At the r²SCAN level, Al₄Ga₄OsRu₃ [C2] shows a magnetic moment per atom of 0.00 μB per atom. According to HSE, Pd₃Pt₅Se₈ [Pmmm] has a magnetic moment per atom of 0.00 μB per atom. At the HSE level, Li3ScTa2Ir3Ga2As [Imm2] shows a magnetic moment per atom of 0.00 μB per atom. According to r2SCAN+U, NbO₄V [C2/m] has a magnetic moment per atom of 0.00 μB per atom.